Calculated properties

[HSE06 on r2SCAN geometries] a-InGaZnO4 cooled at a rate of 270 × 10¹² K/s, Ga atom (neighbours O at 1.81, 1.87 and 1.89 Å; nearest metal In at 2.93 Å; 2.34 Å from the defect) with the most spin in its sphere at an O vacancy holding one H (charge 0; as H on metal; the missing O was bonded to 1 In, 1 Ga and 2 Zn; nearest metals Zn at 1.7 Å, In at 2.1 Å, Ga at 2.3 Å, Zn at 2.4 Å and In at 3.4 Å) (remark: a learned potential made the glass; it may ionize in a larger cell; this form is never the stable one in HSE06): N_s↑ − N_s↓ in the atom's PAW sphere = 0.076 electrons, atomic p spin population (PAW sphere) = 0.085 electrons, d spin density integrated over the atom's PAW sphere = 0.015 electrons
[harmonic transition-state theory on optB88-vdW//rev-vdW-DF2] reaction BC* → B* + C* on Al/Sc-terminated Al3Sc(111) (remark: the same calculation in rev-vdW-DF2 missed its lab check on barriers): base-10 logarithm of the forward reaction rate constant in s⁻¹ at 200 °C = 2.3, base-10 logarithm of the forward reaction rate constant in s⁻¹ at 300 °C = 4.2, base-10 logarithm of the forward reaction rate constant in s⁻¹ at 400 °C = 5.5
[rev-vdW-DF2//r2SCAN+rVV10] pristine Ru(0001), reaction Hf(NO3)4 → HfN4O12* (with its ring open) at a full inhibitor layer of butanethiol (bound by BuSH → C4H9S* + ½ H2; 5.7 per nm²), 1.57 nm² of surface per supercell (remark: not checked against measurements; an unconfirmed saddle; the inhibitors move aside, over an unknown barrier): E_TS − E(separated reactants) = 2.28 eV
[ωB97M-V//r2SCAN+rVV10] HfF4(100) surface, reaction Hf(OCH3)3* + F* + CH3OH(g) → Hf(OCH3)4* + HF(g) at a top Hf atom (originally bonded to 6 F), periodic surface cell, 1.52 nm² in area (remark: not checked against measurements; a state may be metastable): ligand uptake energy (negative = exothermic) = 0.57 eV
[r²SCAN] polar Pca2₁ orthorhombic ZrO2, +1% biaxial strain in the (111) plane of the film (remark: not checked against measurements): mean static dielectric constant at fixed strain = 27.0, through-thickness static dielectric constant at fixed strain = 26.4, mean optical dielectric constant = 5.04, clamped static relative permittivity along a (long axis) = 22.4, ε_22^S (static) = 29.6, polar-axis (c) static dielectric constant, strain-clamped = 29.2
[r2SCAN+rVV10] one Ti adatom on free-standing 1L 1H-MoS2 with one substitutional Nb (Nb_Mo), in its adsorbed configuration (remark: this method missed its lab check): out-of-plane distance from the center plane of the sheet = 3.04 Å
[r2SCAN-D4//ωB97X-D3(BJ)] gas-phase electron–W(O)H collision process yielding the WH⁺ fragment ion, a neutral O atom and 2 free electrons (remark: not checked against measurements): minimum energy thermochemically required for the reaction at 0 K = 15.43 eV
[HSE06] beta-Ga2O3, Au substituting for Ga, most stable configuration of each charge state (remark: the supercell may bias an open shell's anisotropy; not checked against measurements): ΔE_f (q = +1, E_F = E_VBM) at a hydrostatic volume change ΔV/V_0 = -1.5% = 101 meV, ΔE_f (q = +1, E_F = E_VBM) at a hydrostatic volume change ΔV/V_0 = +1.5% = -99 meV, E_form(ε_biax = -2%) − E_form(ε_biax = 0), (001) plane, q = +1, E_F = E_V = 184 meV, E_form(ε_biax = +2%) − E_form(ε_biax = 0), (001) plane, q = +1, E_F = E_V = -96 meV, formation energy change ΔE_form at the VBM for defect charge +1 (uniaxial stress ∥ [100], -1% strain) = -12 meV, formation energy change ΔE_form at the VBM for defect charge +1 (uniaxial stress ∥ [100], +1% strain) = 14 meV
[r²SCAN] HfOs in Pm-3m, r2SCAN structure: Sharvin conductance per unit area through the (001) plane = 0.264 ×10¹⁵ S/m², Sharvin conductance per unit area through the (110) plane = 0.271 ×10¹⁵ S/m², Sharvin conductance per unit area through the (111) plane = 0.274 ×10¹⁵ S/m²
[PBEsol ΔSCF on r2SCAN+rVV10 geometries] H-terminated Si(100)-(2×1) (one H per dimer atom), surface Si atom (bonded to H and 2 Si, and to N of the adsorbate; 0.1 Å above the adsorbate-free surface's top heavy atom) beside reacted Co(CO)3(NO) (inserted into a surface Si-Si bond), θ = 0.85 nm⁻² (remark: its lab check passed, but had no case like this; other products may be lower): Si 2p3/2 BE (vs. E_vac of the adsorbate-free surface, one-point calibration to experiment) = 104.66 eV, Si 2p3/2 chemical shift referenced to the substrate's own Si 2p3/2 line = 0.67 eV
[ωB97M-V//ωB97X-D3(BJ)] the gas-phase dissociative ionization e⁻ + 1-C4H8 → C2H5⁺ + C2H3 + 2 e⁻, parent molecule: 1-butene: minimum energy thermochemically required for the reaction at 0 K = 12.24 eV
[r²SCAN] V_N defect in the interface region of Al2O3 on Al0.25Ga0.75N(0001), Al2O3/Al0.25Ga0.75N(0001) (Ga face) interface 1, site in the Al0.25Ga0.75N 1.5 Å from the interface, 1 Al + 3 Ga neighbours (remark: one site in one model; a metastable level in HSE06; the defect moves or rebonds away from this site; not converged with the cell's size; the same calculation in HSE06 missed its lab check): (+3/+2) charge transition level above the VBM of Al0.25Ga0.75N = 1.00 eV, (+2/+1) charge transition level above the VBM of Al0.25Ga0.75N = 1.03 eV
[r2SCAN+rVV10] amorphous Ta2O5 film surface with an areal OH density of 4.7/nm², reaction Mo(cht)(CO)3 → Mo(cht)(CO)2* + CO (Mo(cht)(CO)3 = tricarbonyl(cycloheptatriene)molybdenum), 1.27 nm² of surface per supercell (remark: one patch of a glass that a learned potential made; other bonds change too; the slab has a lower form): Mo–O bond length of the newly formed bond in the product = 2.23 Å
[r²SCAN] Si3N4 in P63/m, cleavage on the (10-11) plane, β-Si3N4-type structure, cut between atomic planes 0.26 Å apart, with N outermost on both sides (remark: not checked against measurements; may depend on the slab's thickness): ideal work of separation to form two surfaces relaxed with (1×1) periodicity = 6.20 J/m2
[PBEsol on r2SCAN geometries] cubic TiC (titanium carbide) in Fm-3m, #225, 1/6[-1-12](111) slip (remark: not checked against measurements): GSFE at full slip (normal relaxation only) = 2936 mJ/m²
[r²SCAN] wurtzite GaN in P63mc, #186, W interstitial defect, N↑ − N↓ equivalent to 1 μB at q = +5 and 0 μB at q = +4 (remark: an unsure charge correction; one charge would lose its carrier to a band; such barriers missed their lab check, and real ones can be far lower): E_b,n (classical, CC diagram, q = +5 before capture) = 1.82 eV, Marcus activation energy for electron capture by the defect in charge state +5 = 1.36 eV, classical hole capture barrier at charge +4 from the configuration coordinate diagram = 0.24 eV, nonradiative hole capture barrier in the Marcus approximation, charge state +4 before capture = 0.23 eV
[PBEsol] tetragonal (P42/nmc) Hf0.5Zr0.5O2 with Sc on 6.25% of the cation sites, compensating vacancies on 1.56% of the O sites and uncompensated vacancies on 1.56% of the O sites, stress-free, one quasi-random Hf15Zr15Sc2O62 cell (remark: not checked against measurements): computed band gap (counting any defect levels) = 1.19 eV
[r2SCAN ΔSCF on r2SCAN+rVV10 geometries] bare Mo(110) surface, O atom (bonded to Ru) of intact adsorbed RuO4, θ = 0.89 nm⁻² (remark: not checked against measurements; partly dissociated, with a bond stretched by over 18%; at best metastable, as a reacted form is lower; a charge-transfer final state, so the main line may lie higher): O 1s CLS vs. Ru-bonded O in gas-phase RuO4 (WF of the adsorbate-free surface added) = -4.71 eV, final-state relaxation contribution to the O 1s chemical shift from oxygen bonded to ruthenium in the free RuO4 molecule, vacuum-referenced by adding the adsorbate-free surface's work function = -3.61 eV
[r2SCAN+rVV10] amorphous SiO2 with 4.1 OH per nm², Mo(CO)6 adsorbed on a full inhibitor layer of butyltrihydroxysilane (bound by Si(nBu)(OH)3 + H* → SiC4H11O2* + H2O; 2.8 per nm²), less one molecule per cell,, 1.45 nm² cell (remark: one patch of a glass that a learned potential made; the slab has a lower form): closest approach of the molecule's O to any inhibitor H atom = 2.10 Å, precursor Mo height above the top non-hydrogen atom of the undisturbed layer = -1.0 Å, Q_Bader(adsorbate) = -0.02 e
[PBEsol] Al substitution for Si at the (103)[010] symmetric tilt GB in C11b-type WSi2, one segregated atom for every 1.00 nm² of boundary (remark: not checked against measurements): solute binding energy at the most stable site relative to a substitutional site in bulk WSi2, negative if bound = -0.35 eV
[PBEsol + defect scattering theory] Au in Fm-3m, interstitial B: residual resistivity per atomic percent in the dilute limit = 4.28 μΩ cm per at.%
[r²SCAN] cubic CoSi2 (cobalt silicide) in Fm-3m, #225, cubic fluorite, shear plane (001), shear direction [110], all other σ_ij = 0 (remark: past the first instability in r2SCAN): interatomic distance of the most elongated Co-Si neighbor pair at 14% applied shear strain = 2.369 Å
[ωB97M-V/SMD//B3LYP-D4 with no outer waters] SiF(OH)4⁻ (aq), singlet trigonal-bipyramidal complex: HOMO level = -10.405 eV, LUMO level (possibly a diffuse orbital) = 0.791 eV, continuum solvation energy = -289.1 kJ/mol, μ about the COM = 1.87 D
[rev-vdW-DF2//r2SCAN+rVV10] Hf(NMe2)4 adsorbed on Si0.5Ge0.5(100), with OH on each dimer's Si and H on its Ge, on alternate sides of the row, non-dissociative adsorption, θ = 0.82 nm⁻² (remark: not checked against measurements; one random arrangement of the alloy; at best metastable, as a reacted form is lower in r2SCAN+rVV10): adsorbate binding energy E_b (more negative = stronger binding) = -1.04 eV
[PBEsol on r2SCAN geometries] Cd in P63/mmc, inclusion of four cubically stacked layers on (0001), both faces together (remark: not checked against measurements): planar fault energy = 141 mJ/m²
[HISS] N on O's site in amorphous In-Ga-Zn oxide (In:Ga:Zn = 5:1:6), mean over sites (remark: a learned potential made the glass; not checked against measurements, and a related check on crystals missed): (+1/−1) defect level below the bottom of the conduction band = 0.91 eV, (+1/−1) defect level above the top of the valence band = 2.13 eV
[transition-state theory on PBE0-D3(BJ) with Lindemann falloff] gas-phase reaction Si(CH3)3(N(C(CH3)(NCH3))(CH3)) → HMe-amd + Si(CH2)(CH3)2, HMe-amd: N,N'-dimethylacetamidine (remark: the same calculation in ωB97M-V missed its lab check on main-group rates; the saddle lies below the separated products): log10 of the rate constant in s⁻¹ at 300 °C in 100 Pa of N2 = -11.0
[r2SCAN+rVV10] Ir(111), with a quarter layer of O in fcc hollows (2×2), after adsorbing 3.9 Cl per nm², removal of one surface atom as IrCl(g), 1.02 nm² cell (remark: not checked against measurements; an upper bound): removal energy of the most easily removed site found, with surface species providing any ligands = 7.87 eV
[transition-state theory on r2SCAN+rVV10] amorphous Al2O3 film surface with an areal OH density of 7.2/nm², reaction O-H* + MoOCl4 → O-MoOCl3* + HCl, 1.11 nm² supercell, gas pressure 10 Pa (remark: this method missed its lab check on sticking probabilities; one patch of a glass that a learned potential made; other bonds change too; the slab has a lower form): base-10 logarithm of the reverse rate coefficient in s⁻¹ at 250 °C = 8.3, log10 γ (γ = reaction probability per collision) at 250 °C = 0.0
[ωB97M-V//ωB97X-D3(BJ)] gas-phase dissociative electron attachment e⁻ + Zr(NEtMe)4 → Zr(NEtMe)3 + NEtMe⁻ (remark: not checked against measurements): minimum energy thermochemically required for the reaction at 0 K = 3.28 eV
[PBEsol] cubic InP (indium phosphide) in F-43m, #216, pure shear stress on the (110) plane in the [1-10] direction: true shear stress at a shear strain of 42% = 4.53 GPa, true shear stress at a shear strain of 45.5% = 4.41 GPa
[r2SCAN on HSE06 geometries] monoclinic HfO2 in P21/c, interstitial Ru, charge +3, spin 1/2, about Ci symmetry, nucleus: Hf with 7 O at 2.03 to 2.22 Å, 3.0 Å from the atom with the most spin, mean of 2 alike: site spin magnetisation (Voronoi-cell integration) = 0.000 electrons